First-principles data

Compound & Symmetry & Theory & Volume per atom [Å³ per atom] \\
\hline
hexagonal intermetallic TiCoAl & P63/mmc & r²SCAN & 13 \\